Calculated properties

r²SCAN run on AlBN2 (Pmn2_1) finished: volume = 8.0 Å3/atom
HSE run on SrZnSi (P63/mmc) finished: volume = 24.1 Å3/atom
r²SCAN run on CaSr2BaO4 (Cmmm), ε_biax = -2.4% in the (001) plane, all other strains zero (remark: without LO-TO splitting) finished: top zone-centre optical mode = 460 cm-1
HSE run on Al2ScN3 (P-6m2), uniaxially strained by +1.5% along [1-100] finished: mean transverse strain ε_trans = -0.529 %
GGA-PBEsol run on Pb2ZnBeN4 (I-4) finished: theoretical band gap = 0.00 eV
r²SCAN run on AuMnF6 (R-3) finished: volume = 13.0 Å3/atom
GGA-PBEsol run on BeZnTe2 (Pmc21) finished: theoretical band gap = 1.58 eV
HSE run on SnGeSi (C2/m), -1.6% biaxial strain in the (100) plane finished: theoretical direct gap E_g,dir = 0.913 eV, ΔE vs. the undeformed cell = 6.323 meV atom⁻¹, avg. in-plane stress (+ = tension) = -2.532 GPa